Simulation summary

Q: What does rev-vdW-DF2 give for the decomposition of surface-bound MoCl$_{5}$ to surface-bound MoCl$_{4}$ and Cl on Mo(321) with 5.4 coadsorbed Al atoms per nm² (slab area 1.11 × 10⁻¹⁴ cm² per cell) (remark: this method missed its lab check on clean surfaces' barriers)?
A: The E$_{a}$,app (from the gas-phase reactant) is -4.82 eV.

Q: What does RPBE//rev-vdW-DF2 give for the reaction Ru(C2H5)Cp(CO)2* → Ru(C2H5)(CO)2* + (Cp)* on Ru(10-15) precovered with 11.8 H per nm² (1.69 nm² cell) (remark: the barrier may be too high, as the path starts above the reactants' lowest state; DFT didn't follow the whole path)?
A: The E$_{a}$,app (from the gas-phase reactant) is 1.88 eV.